First-principles data

Formula	Space group	System	Method	Remark	Result
AlB3N4	P-43m	uniaxially strained by +1.5% along [111]	PET-OMAD-S (machine-learned potential)	-	total energy per atom referenced to zero strain 2.945 meV per atom; uniaxial stress σ (positive in tension) 9.029 GPa
InAl2NAs2	Imm2	ε_biax = -1.5% in the (100) plane	DFT (r2SCAN)	-	total energy per atom referenced to zero strain 5.346 meV per atom; average of the two in-plane principal stresses (tension taken as positive) -2.927 GPa
Ag2BiAsO6	C2	+2.4% [100] uniaxial strain, lateral dimensions fixed	r²SCAN+SOC	-	total energy per atom referenced to zero strain 5.206 meV per atom; uniaxial stress σ (positive in tension) 4.938 GPa
BaZrF6	Cmme	ε_biax = +3% in the (001) plane	PET-OMat-S (machine-learned potential)	-	total energy per atom referenced to zero strain 9.297 meV per atom; average of the two in-plane principal stresses (tension taken as positive) 3.153 GPa
half-Heusler ZrRuTe	-	uniaxially strained by +1.6% along [111]	PET-OMat-S (machine-learned potential)	-	total energy per atom referenced to zero strain 3.168 meV per atom; uniaxial stress σ (positive in tension) 2.985 GPa
HP-Bi2O3	-	ε_biax = +1.6% in the (10-10) plane	CHGNet 0.3.0 (machine-learned potential)	-	total energy per atom referenced to zero strain 0.563 meV per atom; average of the two in-plane principal stresses (tension taken as positive) 0.431 GPa
GeSiC2	R3m	+3.6% shear, axes [1-100] and [0001]	GFN1-xTB (tight binding)	-	total energy per atom referenced to zero strain 4.226 meV per atom; shear component of the stress tensor 3.049 GPa
bismuthinite (Bi2S3)	Pnma	uniaxially strained by -2.4% along [001]	SCAN+rVV10	-	total energy per atom referenced to zero strain 2.245 meV per atom; uniaxial stress σ (positive in tension) -1.429 GPa
Mg2Cd3S3Se2	R3m	ε_biax = -3% in the (0001) plane	optB88-vdW	-	total energy per atom referenced to zero strain 13.40 meV per atom; average of the two in-plane principal stresses (tension taken as positive) -2.769 GPa
Nb2O5	C2/m	+0.8% uniaxial strain along [100]	SOGGA11	doubtful: it relaxed to a cell whose proportions differ from the given one's by over 8%	total energy per atom referenced to zero strain -0.030 meV per atom; uniaxial stress σ (positive in tension) 0.341 GPa
PdP2O6	Pmna	uniaxially strained by +3% along [100]	DFT (r2SCAN)	-	total energy per atom referenced to zero strain 4.476 meV per atom; uniaxial stress σ (positive in tension) 3.667 GPa
Zn3SSeTe	Cm	+3.38% shear strain between [001] and [010]	CHGNet 0.3.0 (machine-learned potential)	-	total energy per atom referenced to zero strain 1.483 meV per atom; shear component of the stress tensor 0.501 GPa
CaZrGeO5	C2/c	+1.6% biaxial strain in (001), no Poisson relaxation	CHGNet 0.3.0 (machine-learned potential)	-	total energy per atom referenced to zero strain 4.761 meV per atom; average of the two in-plane principal stresses (tension taken as positive) 3.358 GPa
chalcopyrite-type ZnSiP2	-	+2% biaxial strain in (100), no Poisson relaxation	DFT-PBEsol	-	total energy per atom referenced to zero strain 8.697 meV per atom; average of the two in-plane principal stresses (tension taken as positive) 3.894 GPa
YAgSSe	Cmm2	uniaxially strained by +1.5% along [010]	r²SCAN+D3(BJ)-ATM	-	total energy per atom referenced to zero strain 1.451 meV per atom; uniaxial stress σ (positive in tension) 1.349 GPa
Li2CdGeSe2Te2	Fmm2	ε_biax = +2% in the (010) plane	PBEsol+D3	-	total energy per atom referenced to zero strain 3.537 meV per atom; average of the two in-plane principal stresses (tension taken as positive) 1.072 GPa
Cu2InGaSe4	I-4	+2% [110] uniaxial strain, lateral dimensions fixed	DFT-PBEsol	-	total energy per atom referenced to zero strain 2.977 meV per atom; uniaxial stress σ (positive in tension) 2.076 GPa
Mg2STe	P3m1	uniaxially strained by -3% along [0001]	vdW-DF3-opt2	-	total energy per atom referenced to zero strain 3.836 meV per atom; uniaxial stress σ (positive in tension) -1.400 GPa
K2CoF2Br2	C2/m	ε_biax = +2% in the (001) plane	DFT-PBEsol	doubtful: two programs disagree under PBEsol	total energy per atom referenced to zero strain 2.561 meV per atom
ScGaAlN3	I4mm	+0.8% uniaxial strain along [001]	DFT (r2SCAN)	-	total energy per atom referenced to zero strain 0.505 meV per atom; uniaxial stress σ (positive in tension) 2.115 GPa
ZnAlBO4	I-4	ε_biax = +1.6% in the (001) plane	vdW-DF-cx	-	total energy per atom referenced to zero strain 2.732 meV per atom; average of the two in-plane principal stresses (tension taken as positive) 2.863 GPa
TiNiGe	Pnma	+1.5% biaxial strain in the (001) plane	AM05	-	total energy per atom referenced to zero strain 5.492 meV per atom; average of the two in-plane principal stresses (tension taken as positive) 4.283 GPa
Sr2Ru4Ge2AsP	Amm2	ε_biax = +2% in the (100) plane	HSEsol+SOC	-	total energy per atom referenced to zero strain 9.155 meV per atom; average of the two in-plane principal stresses (tension taken as positive) 3.889 GPa
L12 Pt3Al	-	+1.6% biaxial strain in (110), no Poisson relaxation	MEAM (force field)	-	total energy per atom referenced to zero strain 13.25 meV per atom; average of the two in-plane principal stresses (tension taken as positive) 8.728 GPa